## BiSn3LiTe5 (R3m, #160), (11-20) face, t_film = 4.4 Å
PET-OMAD-S (machine-learned potential) results
specific surface energy: 0.2 J m⁻²

## CoAl12 (Im-3), (001) surface, 3.7 Å film
HSE results
remark: doubtful: it includes the strain energy of another functional's geometry
specific surface energy: 1.1 J m⁻²

## Ca2AuGa (Amm2), (010) surface, 4.1 Å film
GGA-PBEsol results
specific surface energy: 0.7 J m⁻²

## VScB4 (P6/mmm, #191), (11-20) face, t_film = 4.5 Å
PET-OMAD-S (machine-learned potential) results
specific surface energy: 3.3 J m⁻²

## AgCaSr (C2/m, #12), (110) face, t_film = 4.0 Å
GGA-PBEsol results
specific surface energy: 0.7 J m⁻²

## Pt5Cu7 (C2/m), (010) surface, 4.0 Å film
GGA-PBEsol results
specific surface energy: 2.0 J m⁻²

## V2Ga2O7 (C2/m, #12), (010) face, t_film = 12.8 Å
r2SCAN+rVV10 results
specific surface energy: 1.2 J m⁻²

## WV2 (P63/mmc, #194), (10-10) face, t_film = 12.7 Å
HSE results
remark: doubtful: it includes the strain energy of another functional's geometry
specific surface energy: 3.4 J m⁻²

## Ga2IrLa5 (Pbam, #55), (100) face, t_film = 15.8 Å
HSE12s results
remark: doubtful: it includes the strain energy of another functional's geometry
specific surface energy: 0.7 J m⁻²

## PdNi (P3m1), (11-20) surface, 6.6 Å film
r²SCAN results
specific surface energy: 1.8 J m⁻²

## IrZn8 (I4/mmm), (100) surface, 8.1 Å film
r²SCAN results
specific surface energy: 1.0 J m⁻²

## PdFe3Mn2 (C2/m, #12), (010) face, t_film = 5.3 Å
r²SCAN results
remark: doubtful: it includes the strain energy of another functional's geometry
specific surface energy: 1.3 J m⁻²